{"formula": "lanthanum cobalt antimonide La₃Co₃Sb", "sg": "P6₃/m", "case": "Pb_Sb, 1 in 4", "xc": "PBEsol+DMFT", "maximum PM-phase persistent d-shell moment [μB]": 0.635, "largest instantaneous d-shell moment m_inst [μB]": 1.555}